Computed values

1. YAu3 [Pmmn, #59]: DFT-PBEsol DOS near E_F (about ±0.2 eV) 0.315 states/eV per atom
2. TaW [Fd-3m, #227], (110) face, 9.1-Å-thick slab: DFT-HSE06 DOS near E_F (about ±0.2 eV) 0.655 states/eV per atom